First-principles data

transition-state theory on HSE06-D3(BJ)//r2SCAN+rVV10 gives the reaction O-H* + HfCl4 → O-HfCl3* + HCl on amorphous Al2O3 surface bearing 7.2 OH groups per nm² (1.11 nm² surface unit cell, gas-phase pressure of 10 Pa) (remark: r2SCAN+rVV10 missed its lab check on sticking probabilities; includes a surface proton's move; one patch of a glass that a learned potential made; other bonds change too; the saddle may be that of another motion; the slab has a lower form) an Arrhenius parameter Ea for the rate constant from the adsorbed state at 250 °C of 0.81 eV and a base-10 logarithm of the unimolecular rate constant from the adsorbed state in s⁻¹ at 250 °C of 6.5.
transition-state theory on r2SCAN+rVV10 gives the reaction O-H* + MoCp2H2 → O-MoH(C5H5)2* + H2 (MoCp2H2 = bis(cyclopentadienyl)dihydridomolybdenum) at a full inhibitor layer of (dimethylamino)trimethylsilane (bound by SiMe3(NMe2) + H* → SiC3H9* + C2H7N; 2.8 per nm²), less one molecule per cell, on amorphous SiO2 surface bearing 4.1 OH groups per nm² (1.45 nm² surface unit cell, gas-phase pressure of 10 Pa) (remark: not checked against measurements; a spectator ligand has slipped on or left its metal; one patch of a glass that a learned potential made; the slab has a lower form; with estimated vibrations) an Arrhenius parameter Ea for the rate constant from the adsorbed state at 250 °C of 2.42 eV, a log10(A / s⁻¹) for the reaction from the adsorbed state at 250 °C of 12.7, a base-10 logarithm of the unimolecular rate constant from the adsorbed state in s⁻¹ at 250 °C of -10.6, a log10 of the backward rate constant (s⁻¹) at 250 °C of -5.5 and a log10 of the probability of reaction per gas-surface collision at 250 °C of -21.9.
transition-state theory on rev-vdW-DF2//r2SCAN+rVV10 gives the reaction PhCOOH → C7H5O2* + H* (by O-H scission; PhCOOH = benzoic acid) on clean tungsten (110) surface (1.13 nm² surface unit cell, gas-phase pressure of 10 Pa) (remark: this method missed its lab check on sticking probabilities) an Arrhenius parameter Ea for the rate constant from the adsorbed state at 250 °C of 0.24 eV, a base-10 logarithm of the unimolecular rate constant from the adsorbed state in s⁻¹ at 250 °C of 10.8, a log10 of the backward rate constant (s⁻¹) at 250 °C of -2.1 and a log10 of the probability of reaction per gas-surface collision at 250 °C of 0.0.
transition-state theory on rev-vdW-DF2//r2SCAN+rVV10 predicts that the reaction C3H9Si* + H2 → C3H10Si + H* at a full inhibitor layer of (dimethylamino)trimethylsilane (bound by SiMe3(NMe2) + H* → SiC3H9* + C2H7N; 2.0 per nm²) on β-Si3N4(0001) slab carrying 6.0 OH and 6.0 NH surface groups per nm² (1.50 nm² surface unit cell, gas-phase pressure of 10 Pa) (remark: r2SCAN+rVV10 missed its lab check on layers' densities and losses; the slab has a lower form) has an Arrhenius parameter Ea for the rate constant from the adsorbed state at 250 °C of 2.53 eV, a base-10 logarithm of the unimolecular rate constant from the adsorbed state in s⁻¹ at 250 °C of -15.0, a log10 of the backward rate constant (s⁻¹) at 250 °C of -1.9 and a log10 of the probability of reaction per gas-surface collision at 250 °C of -27.1.
transition-state theory on optB88-vdW//r2SCAN+rVV10 gives the reaction MoO2Cl2 → MoO2Cl2* (between the inhibitors) at a full inhibitor layer of hexafluoroacetylacetone (enol) (bound by Hhfac → C5HO2F6* + ½ H2; 2.6 per nm²) on clean molybdenum (110) surface (1.54 nm² surface unit cell, gas-phase pressure of 10 Pa) (remark: not checked against measurements; from a constrained structure, not a true saddle; the inhibitors move aside, over an unknown barrier; the top may be a constrained point on the way into the layer; with estimated vibrations) an Arrhenius parameter Ea for the rate constant from the adsorbed state at 400 °C of 1.19 eV, a base-10 logarithm of the unimolecular rate constant from the adsorbed state in s⁻¹ at 400 °C of 3.3, a log10 of the backward rate constant (s⁻¹) at 400 °C of -5.4 and a log10 of the probability of reaction per gas-surface collision at 400 °C of -10.9.
transition-state theory on rev-vdW-DF2//r2SCAN+rVV10 predicts that the reaction [C2H3O2]* + Mo(NtBu)2(NMe2)2 → NMe2* + [C2H3O2]Mo(NtBu)2(NMe2)* (Mo(NtBu)2(NMe2)2 = bis(tert-butylimido)bis(dimethylamido)molybdenum) at a full inhibitor layer of acetic acid (bound by AcOH → C2H3O2* + ½ H2; 5.6 per nm²), less one molecule per cell, on clean TiN (100) facet (1.78 nm² surface unit cell, gas-phase pressure of 10 Pa) (remark: not checked against measurements; other bonds change too; with estimated vibrations) has an Arrhenius parameter Ea for the rate constant from the adsorbed state at 250 °C of 2.25 eV, a base-10 logarithm of the unimolecular rate constant from the adsorbed state in s⁻¹ at 250 °C of -13.1, a log10 of the backward rate constant (s⁻¹) at 250 °C of -0.2 and a log10 of the site-normalized forward reaction rate in s⁻¹ at 250 °C, treating the reaction as irreversible of -20.7.
transition-state theory on r2SCAN+rVV10 predicts that the reaction Si-H* + hexyne → Si-(hexyne·H)* (hexyne = 3-hexyne) on Si(100)-(2×1) with two H per dimer, one on each dimer atom (1.18 nm² surface unit cell, gas-phase pressure of 10 Pa) (remark: this method missed its lab check on sticking probabilities; a higher saddle may lie on the way; an unconfirmed saddle) has an Arrhenius parameter Ea for the rate constant from the adsorbed state at 250 °C of 1.11 eV, a log10(A / s⁻¹) for the reaction from the adsorbed state at 250 °C of 11.3, a base-10 logarithm of the unimolecular rate constant from the adsorbed state in s⁻¹ at 250 °C of 0.6, a log10 of the backward rate constant (s⁻¹) at 250 °C of -13.3 and a log10 of the probability of reaction per gas-surface collision at 250 °C of -13.2.
transition-state theory on optB88-vdW//r2SCAN+rVV10 predicts that the reaction [C5H7O2]* + Ru(PhEt)(Et-chd) → [C5H7O2]Ru(PhEt)* + Et-chd (Ru(PhEt)(Et-chd) = (1-ethyl-1,4-cyclohexadiene)(ethylbenzene)ruthenium) at a full inhibitor layer of acetylacetone (enol) (bound by Hacac → C5H7O2* + ½ H2; 2.5 per nm²), less one molecule per cell, on bare Ru(0001) (1.57 nm² cell, gas at 10 Pa) (remark: not checked against measurements; from a constrained structure, not a true saddle; the constraint may raise the top; the true top may be higher; with estimated vibrations) has an Arrhenius parameter Ea for the rate constant from the adsorbed state at 250 °C of 2.20 eV, a base-10 logarithm of the unimolecular rate constant from the adsorbed state in s⁻¹ at 250 °C of -6.2 and a log10 of the probability of reaction per gas-surface collision at 250 °C of -13.4.